{"compound": "B4 ZnO", "system": "sulfur atom occupying an oxygen lattice site adjacent to a copper atom occupying a zinc lattice site, charge 0, spin 1/2, about Cs symmetry, nucleus: Cu with 3 O at 1.91 to 2.12 Å and 1 S at 2.22 Å, part of the defect and with the most spin", "method": "PBEsol on HSE06 geometries", "remark": "transition-metal guests' couplings missed their lab check; much of the isotropic part may be the PAW potential's error; the orbital term is left out, and may be large", "isotropic hyperfine coupling constant a_iso for ⁶³Cu [MHz]": -104}
{"compound": "bixbyite Y2O3", "system": "copper atom occupying an yttrium lattice site, charge 0, spin 1, on the Y site with 6 O at a mean 2.28 Å, about S6 symmetry, nucleus: Cu with 6 O at 2.13 Å, part of the defect and with the most spin", "method": "r2SCAN on HSE06 geometries", "remark": "transition-metal guests' couplings missed their lab check; much of the isotropic part may be the PAW potential's error; the orbital term is left out, and may be large", "isotropic hyperfine coupling constant a_iso for ⁶³Cu [MHz]": -255}